Computed values

With rVV10, we obtain for C4Br6 (C2/m) (remark: without LO-TO splitting) a highest phonon wavenumber at q = 0 (without LO–TO splitting) of 2201 1/cm.
With SevenNet-l3i5 (machine-learned potential), we obtain for Mg3Hg2Se5 (R3m) (remark: without LO-TO splitting) a highest phonon wavenumber at q = 0 (without LO–TO splitting) of 288 1/cm.
Calculations on Sr6SiGeO2 (P4/mmm) with SevenNet-l3i5 (machine-learned potential) (remark: without LO-TO splitting) yield a highest phonon wavenumber at q = 0 (without LO–TO splitting) of 290 1/cm.
With PET-MAD-S 1.6+D3(BJ) (machine-learned potential), we obtain for Hg3Zn3Se4Te2 (Cm) (remark: without LO-TO splitting) a highest phonon wavenumber at q = 0 (without LO–TO splitting) of 213 1/cm.